Simulation summary

amorphous InGaZnO4 with a low mass density of 4.75 g cm⁻³, Ga atom (bonded to 4 O at 1.83 to 1.88 Å), defect-free quenched configuration #8 / HSE06 on r2SCAN geometries (remark: such values missed their lab check; a learned potential made the glass) / quadrupole coupling C_Q of ⁷¹Ga -11.5 MHz
Ga2O3 in the amorphous state, Ga atom (bonded to 4 O at 1.80 to 1.85 Å), defect-free quenched configuration #2 / LAK on r2SCAN geometries (remark: such values missed their lab check; a learned potential made the glass) / quadrupole coupling C_Q of ⁷¹Ga 19.5 MHz